According to r²SCAN+U+rVV10 shifted to the HSE06 gap, Tl2VBr6 (C2/m) has a refractive index at 589 nm (at 4° from c) of 2.33, a refractive index at 589 nm (nearly perpendicular to the bc plane) of 2.43 and a refractive index at 589 nm (along b) of 2.48.

At the r²SCAN+rVV10 level, Pd2IrTe6 (C2/m) shows a permittivity at 633 nm (ε1) of -2.1 and a permittivity at 633 nm (ε2) of 17.

According to r²SCAN+U, Na2Co(PO4)F (P63/m) has an energy above hull of 0.0 meV/atom and a density of 3.49 g/cm³.

According to r²SCAN, MgPd5Zn6 (Immm) has a width of hyperbolic range of 0.00 eV and a mean interband ε2 from 800 to 2500 nm of 31.

At the r²SCAN level, CsGd2F7 (Cmmm) shows a Neel temperature of 0.85 K, a mean field temperature of 1.5 K, a Curie Weiss temperature of -0.96 K, a magnon bandwidth of 0.13 meV, a fastest magnon speed of 0.045 km/s and a slowest magnon speed of 0.02 km/s.

According to r²SCAN+rVV10, InTi3S6 (P-3m1) has an electrons per atom (filled shells, In 5s) of 1.5, a band centre from the Fermi level (filled shells, In 5s) of -4.14 eV, an electrons per atom (filled shells, In 5p) of 1.3, an electrons per atom (filled shells, Ti 3d) of 2.7, an electrons per atom (filled shells, S 3p) of 4.6 and a band centre from the Fermi level (filled shells, S 3p) of -3.52 eV.

According to r²SCAN, NaMnPaN3 (C2/m) has a magnetic moment of 0.00 μB/atom.

At the r²SCAN level, Pd12AlSn3 (P4/mmm) shows a field gradient Vzz (Al) of -0.05 ×10²¹ V/m², a field gradient's asymmetry (Al) of 0.00, a quadrupole coupling size (Al) of 0.188 MHz and a highest NQR line (Al) of 0.056 MHz.

According to HSE06, Ca5Au2N4 (P4/ncc) has a computed band gap of 1.13 eV.

At the r²SCAN level, LaCuZn2Al (Imm2) shows a volume of 19.1 Å³/atom.

At the r²SCAN level, PaRu2Au (P4/mmm) shows a magnetic moment of 0.13 μB/atom.

At the r²SCAN level, KTm2Cu3Se5 (Cmcm) shows an electron mass (along a) of 0.24 m_e, an electron mass (along b) of 0.94 m_e and an electron mass (along c) of 1.2 m_e.

At the r²SCAN+rVV10 level, SrTeSe2 (Pm) shows a distance to the next valence band of 0.45 eV.

According to r²SCAN, Sr3Pt3Al2 (Pnma) has a mean Bader basin volume (Sr) of 20.0 Å³, a mean Bader basin volume (Pt) of 38.0 Å³ and a mean Bader basin volume (Al) of 10.3 Å³.

At the r²SCAN+U level, Li4CuTeO6 (C2) shows an electrons per atom (filled shells, Cu 3d) of 9.2, a band centre from the valence band top (filled shells, Cu 3d) of -3.27 eV, an electrons per atom (filled shells, Te 5s) of 0.7, a band centre from the valence band top (filled shells, Te 5s) of -9.42 eV, an electrons per atom (filled shells, Te 5p) of 1.3 and a band centre from the valence band top (filled shells, Te 5p) of -5.61 eV.

According to r²SCAN+rVV10, Rb4AuOBr (I4mm) has an electron mass (in the ab plane) of 0.49 m_e.